First-principles data

Task: estimate the HSE06-D3(BJ)//r2SCAN+rVV10 result for a neutral Sb atom on N's site in clean InN(10-10) surface (1.61 nm² cell) (remark: r2SCAN+rVV10 missed its lab check).
Answer: energy change on moving the atom from the sixth layer to the top layer -3.41 eV, E$_{seg}$ (layer 6 → layer 2), negative if favorable -1.07 eV and ΔE(6→4), negative when favorable -0.10 eV